Zn₅S₂SeTe₂ [R3m, #160] (+1.5% uniaxial strain along [1-100]) was studied in PBEsol, where its V/N equals 23.4 Å^3/atom.

MgCd₂ZnTe₄ [P4̄2m, #111] was studied in PET-OMAD-S (machine-learned potential), where its Voigt–Reuss–Hill shear modulus equals 15.10 GPa, its Young's modulus (Voigt–Reuss–Hill average) equals 40.35 GPa, its stiffness matrix element C11 equals 54.08 GPa, its stiffness matrix element C12 equals 35.11 GPa, its stiffness matrix element C13 equals 34.65 GPa and its stiffness matrix element C33 equals 52.81 GPa.